DFT results

crystal & system & method & remark & result \\
\hline
thermal ALD of Ru on Ru(0001) from Ru(cod)(CO)3, then H2O & doses: 10 Pa for 2 s then 100 Pa for 10 s, with 5 s purges, cod: 1,5-cyclooctadiene & a mean-field microkinetic model on optB88-vdW//rev-vdW-DF2 (worse than guessing on published processes) & this model missed its lab check; the model has no sink for the precursor's carbon, so any that stays limits growth; self-limited growth & net GPC (Ru, 400 °C) 2.2 atoms/nm² \\
thermal ALD of RuSi on Ru/Si-terminated CsCl-type RuSi(110) from Ru(dmbd)(CO)3, then SiH2Cl2 & doses: 10 Pa for 2 s then 100 Pa for 10 s, with 5 s purges, dmbd: 2,3-dimethylbutadiene & a mean-field microkinetic model on optB88-vdW//rev-vdW-DF2 (worse than guessing on published processes) & this model missed its lab check; growth from the precursor alone may be false; the model has no sink for the precursor's carbon, so any that stays limits growth; some by-products' volatility is assumed; no growth of RuSi, with solid C favoured; that may be false, as this functional puts deposition too far uphill & net GPC (Ru, 200 °C) 0.00 atoms/nm²; net GPC (Si, 200 °C) 0.00 atoms/nm² \\